r2SCAN+rVV10 predicts that tBuNH2 adsorbed on fluorinated α-Al2O3(0001), with 15.3 bridging F per nm² (coverage 0.73 per nm², intact) has a shortest adsorbate-surface N(ads)···Al(surf) contact (non-bonded) of 3.16 Å.